When the reaction O-H* + O-PCl2* → (O)2PCl* + HCl (later ligand exchange; following O-H* + PCl3 → O-PCl2* + HCl; the grafted P is bonded to one O of the surface) on amorphous SiO2 with 4.1 OH per nm² (1.45 nm² cell) is calculated with transition-state theory on ωB97M-V//r2SCAN+rVV10 with a CCSD(T) cluster correction (remark: r2SCAN+rVV10 missed its lab check on barriers; one patch of a glass that a learned potential made), the log10(k/s⁻¹) at 100 °C is -7.3, the log10(k/s⁻¹) at 200 °C is -3.2, the log10(k/s⁻¹) at 300 °C is -0.5 and the log10(k/s⁻¹) at 400 °C is 1.3.

When the reaction SiHCl2* → SiCl2* + H* (decomposition of an adsorbed fragment; the group's H moves to a surface Si atom that is three or more bonds from its site, and its Si atom bonds to a surface Si atom that is bonded to its site) at neighbouring atoms of two dimers in one row (Si-SiHCl2 and Si-H) on otherwise clean silicon (001)-(2×1) surface (2.36 nm² supercell) is calculated with transition-state theory on HSE06-D3(BJ)//r2SCAN+rVV10 (remark: r2SCAN+rVV10 missed its lab check on barriers; a lower path may exist; the reference surface isn't in its lowest form; the reference surface relaxed to a lower form), the log10(k/s⁻¹) at 400 °C is 4.1, the log10(k/s⁻¹) at 600 °C is 6.1, the log10(k/s⁻¹) at 800 °C is 7.4 and the log10(k/s⁻¹) at 1000 °C is 8.3.